HSE06-D3(BJ)//r²SCAN+rVV10 with a ωB97M-V cluster correction gives the etch step (*Si)GeI3 + H(g) → *Si• + GeHI3(g) (H• breaking the last Ge-Si back bond, from the Ge side) on (111) surface of silicon with one H atop every top-layer Si atom (1.15 nm² cell) (remark: r2SCAN+rVV10 missed its lab check on barriers; semilocal DFT tends to lower or remove radicals' barriers) an activation energy from the adsorbed state of 0.33 eV and a transition-state energy relative to the separated reactants of 0.39 eV.